Calculated properties

- zinc-blende GaAs (space group F4̄3m, no. 216), arsenic vacancy adjacent to hydrogen in an interstitial position (V_{As}–Hᵢ), charge 0, atom: As with 4 Ga at 2.41 to 2.49 Å, 4.0 Å from the defect: r2SCAN ΔSCF (remark: such values missed their lab check; one k-point can split like atoms by about 0.3 eV) ΔBE(As 3d) vs. defect-free bulk 0.19 eV, initial-state As 3d binding-energy shift with respect to the pristine crystal 0.22 eV, ΔEB(As 3d) due to final-state effects (vs. the pristine host) -0.03 eV